DFT results

compound	symmetry	theory	ΔH_f [eV atom⁻¹]
Ti6Al2PN	C2/m	r2SCAN+D3(BJ)	-0.88